When a Cr(Fe) center (12-fold site) in Fe₂Ge (iron germanide) in P6̄2m (substituted fraction x = 1/18) is calculated with GGA-PBEsol (remark: doubtful: it relaxed to a cell whose proportions differ from the given one's by over 8%), the ΔE_sub is 0.8 eV.

When KTl₂TaSe₄ (potassium thallium tantalum selenide) in I4̄2m is calculated with MACE-MPA-0 (machine-learned potential), the shear modulus (VRH average) is 5.09 GPa, the isotropic Young's modulus in the Voigt–Reuss–Hill (VRH) scheme is 14.01 GPa, the C11 is 40.27 GPa, the C12 is 9.27 GPa, the C13 is 10.09 GPa and the C33 is 31.98 GPa.

When the (112̄0) facet of MgTiN₂ (magnesium titanium nitride) in R3̄m (4.5-Å-thick slab) is calculated with GGA-PBEsol, the IP is 3.9 eV.

We ran HSE06 on zinc tantalate (ZnTa₂O₆) in P4₂/mnm and found that its theoretical largest energy gap near the Fermi level is 4.422 eV and its theoretical energy of the lowest unoccupied state relative to the highest occupied state is 4.422 eV. Experimentally, ZnTa2O6 (Pbcn) has a band gap of 4.36 eV.

When the (1 1 0) facet of AgCu₄Zn₅ intermetallic in P4/mmm (8.1-Å-thick slab) is calculated with GGA-PBEsol, the work function Φ is 4.6 eV.

We ran GGA-PBEsol on a (0001) film of Rh₂In₃ intermetallic (roughly 11 Å in thickness, outermost In sites occupied by Al) and found that its work function Φ is 4.6 eV.

When As5 B4 In4 P2 Sb1 in I4̄2m is calculated with MS-PBEl (remark: doubtful: it includes the strain energy of another functional's geometry), the enthalpy of formation is 0.1 eV/atom.

When the (010) surface of MgSn5Te6 in C2/m (19.8 Å film) is calculated with r²SCAN, the E_surf is 0.3 J m-2.

When Fe₃Pt₂Ni₇ intermetallic in P4̄m2 is calculated with OFR2, the electronic density of states near the Fermi level (within about 0.4 eV) is 0.833 states/eV per atom, the DOS spin polarization near EF is -58.65 % and the maximum local spin moment is 3.085 Bohr magnetons.

When Nb2WTiC4 in R3m is calculated with HSE06, the electronic density of states near the Fermi level (within about 0.2 eV) is 0.289 states/eV per atom.

When a Cu(Mo) center (10-fold site) in MoAl₄ intermetallic in Cm (substituted fraction x = 1/6) is calculated with r²SCAN, the ΔE_sub is 1.5 eV.

We ran r2SCAN+SOC on B1 Rh6 Sn4 in P6₃/mmc and found that its electronic density of states near the Fermi level (within about 0.4 eV) is 0.258 states/eV per atom.

When an In(Fe) center (next to 3 Fe and 5 Si) in Fe₁₁Si₅ (iron silicide) in Pm3̄m (x_In = 4.55%) is calculated with GGA-PBEsol, the electronic density of states near the Fermi level (within about 0.4 eV) is 0.749 states/eV per atom, the DOS spin polarization near EF is 23.94 %, the M_tot per cell is 25.68 Bohr magnetons and the maximum local spin moment is 2.626 Bohr magnetons.

We ran vdW-DF3-opt2 on the (0 1 0) facet of CaP₄ (calcium phosphide) in P2₁/c (12.9-Å-thick slab) (remark: doubtful: it includes the strain energy of another functional's geometry) and found that its E_surf is 0.9 J m-2.

When Zr substituting for Pd (site 1 of 2) in D022 NbPd3 in I4/mmm (1 in 27) is calculated with HSE06, the electronic density of states near the Fermi level (within about 0.4 eV) is 0.388 states/eV per atom.

When Pd2PtZn2O8 in C2/m is calculated with r2SCAN+rVV10, the theoretical band gap is 1.2 eV.